Calculated properties

Zn4TeSe2S [P-42m] by PBE → calculated widest gap near the Fermi level 1.117 eV, calculated gap between filled and empty levels 1.117 eV
WMoS₂Se₂ [No. 187], neutral Mo vacancy, relative to the pure elements, supercell of 24 atoms by PET-OMat-S+D3(BJ) (machine-learned potential) → formation energy 6.5 eV
CoCuAl₂ [No. 123], (1 1 0) facet, 6.1 Å thick layer by PBEsol → work function 4.8 eV
BaCo₂P₂O₈ [No. 148] by PBE → formation energy -2.0 eV/atom
CrFe₄ [No. 12], (1 0 0) facet, 17.2 Å thick layer by PBE (remark: doubtful) → magnetic moment 1.7 μB/atom
TiGeN2O [Cc] by mBJ → calculated band gap 3.4 eV
Ni₂Cu₅ [No. 12], (0 0 1) facet, 14.9 Å thick layer by r2SCAN → surface energy 2.1 J/m2
Ga₂Al₃As₄Sb [No. 160], (112̄0) facet, 4.1 Å thick layer by PBE+D3 → ionization potential 5.2 eV